First-principles data

## Ba3SrAu2O (Cmmm)
r²SCAN results
remark: doubtful: it includes the strain energy of another functional's geometry
energy relative to the Immm order: 45.26 meV/atom

## Y2S2Se (#44)
r²SCAN results
energy relative to the Immm order: 31.60 meV/atom

## BaSr2O3 (#15)
HSE results
energy relative to the Immm order: -0.459 meV/atom

## Sc3Sb2Te (#12), C2/m-ordered
LAK results
remark: doubtful: it includes the strain energy of another functional's geometry
energy relative to the Immm order: -0.306 meV/atom

## Hf2SnGeO8 (#59)
vdW-DF-cx results
remark: doubtful: it includes the strain energy of another functional's geometry
energy relative to the Immm order: 30.46 meV/atom

## In2GaSb3 (#12), C2/m-ordered
PET-MAD-S 1.6 (machine-learned potential) results
remark: doubtful
energy relative to the Immm order: -3.163 meV/atom

## Ca2CdO3 (#15)
LDA results
remark: doubtful: it includes the strain energy of another functional's geometry
energy relative to the Immm order: 0.321 meV/atom

## NaIn2Br3 (#71), Imm2-ordered
r²SCAN results
energy relative to the Immm order: 0.000 meV/atom

## Ba2SrO3 (C2/m), C2 order
r2SCANh results
remark: doubtful: it includes the strain energy of another functional's geometry
energy relative to the Immm order: -0.599 meV/atom

## Cs2YbBrCl3 (Cmme)
r²SCAN results
energy relative to the Immm order: -2.637 meV/atom

## Ru2CuAl6 (#12), C2/m-ordered
rev-vdW-DF2 results
remark: doubtful: it includes the strain energy of another functional's geometry
energy relative to the Immm order: -2.062 meV/atom

## CaMg2S3 (#15)
HSE results
energy relative to the Immm order: -1.440 meV/atom

## Na2GaI3 (#12), C2/m-ordered
r²SCAN results
energy relative to the Immm order: 2.029 meV/atom

## Sr2CaMgCl8 (Cmmm)
HSE results
energy relative to the Immm order: -2.568 meV/atom

## Sn2GeSe3 (#12), C2/m-ordered
LDA results
remark: doubtful: it includes the strain energy of another functional's geometry
energy relative to the Immm order: -1.932 meV/atom

## Cd2SnS3 (#12), C2/m-ordered
HSE results
remark: doubtful: it includes the strain energy of another functional's geometry
energy relative to the Immm order: -9.871 meV/atom

## CaMg2CdTe3Se (#63)
sX-LDA results
remark: doubtful: it includes the strain energy of another functional's geometry
energy relative to the Immm order: 0.488 meV/atom

## BaSr2S3 (#15)
GGA-PBEsol results
energy relative to the Immm order: -0.470 meV/atom

## HfSn2SiO8 (#47)
HSE results
remark: doubtful: a label or description may not fit the structure that was computed
energy relative to the Immm order: 65.16 meV/atom

## VW3O8 (#44)
GGA-PBEsol results
remark: doubtful: the cells may differ in a second way, such as a distortion that only some of them made, so their differences needn't come from the stated change
energy relative to the Immm order: -11.38 meV/atom

## Ba6Au3Sb2As (#12), C2/m-ordered
r²SCAN results
energy relative to the Immm order: 0.099 meV/atom

## SrCa2Te3 (#15)
HSE results
energy relative to the Immm order: -0.334 meV/atom

## Al3Se2S (C2/m), C2/m order
LDA results
remark: doubtful: it includes the strain energy of another functional's geometry
energy relative to the Immm order: 0.621 meV/atom

## CaPb2Te3 (#15)
r²SCAN results
energy relative to the Immm order: 0.008 meV/atom

## Lu2SSe2 (C2/m), C2/m order
PBEsol+D3(BJ) results
remark: doubtful: it includes the strain energy of another functional's geometry
energy relative to the Immm order: -6.370 meV/atom